Computed values

strontium ruthenium germanide SrRuGe3 (P63/mmc), (10-10) face, 10.6 Å thick film
functional: DFT-PBEsol
calculated E_g: 0.00 eV

Pb3SnO6 (R-3), (11-20) surface, 5.9 Å film
functional: HSEsol
calculated E_g: 2.54 eV

thallium indium iodide Tl4InI5, slab cut parallel to the (010) plane, around 10 Å in thickness
functional: HISS
calculated E_g: 2.61 eV

MoSi2-type OsAl2
functional: rSCAN
calculated E_g: 0.49 eV

intermetallic Ta4Co5 (I4/mmm)
functional: MVS
calculated E_g: 0.00 eV

intermetallic ZrAuGa, slab cut parallel to the (110) plane, thickness of about 13 Å, with substitution of the outermost Ga by Tl
functional: DFT-r2SCAN
calculated E_g: 0.00 eV

In4SbTe3 (I4/mmm), (100) face, 15.3 Å thick film
functional: DFT-HSE06
calculated E_g: 0.00 eV

Ag5Ga4 (I4/mmm), (110) surface, 7.0 Å film
functional: GAM
calculated E_g: 0.00 eV

scandium zirconium nitride Sc2Zr2N3 (C2/m), (001) face, 10.9 Å thick film
functional: DFT-PBEsol
calculated E_g: 0.00 eV

LiAlS2 (I-42d)
functional: HSEsol
calculated E_g: 4.39 eV

LaGeI (P-3m1), sheet, 2 layers
functional: SCAN+rVV10
calculated E_g: 0.00 eV

Ba5Sb2O2 (C2/m)
functional: DFT-PBEsol
calculated E_g: 0.98 eV